Q: What does HSE06 on r2SCAN geometries give for an O atom (bonded to 1 In and 2 Zn; 3.69 Å from the defect) at an O vacancy holding two H (charge +2; as one H on metal and a hydroxyl; the missing O was bonded to 3 Zn; nearest metals Zn at 1.8 Å, Zn at 2.2 Å, Zn at 2.5 Å, Zn at 3.2 Å and In at 3.7 Å) in InGaZnO$_4$ (amorphous, quench rate = 270 K/ps) (remark: such values missed their lab check; a learned potential made the glass)?
A: The ¹⁷O quadrupolar coupling constant C_Q is 4.78 MHz.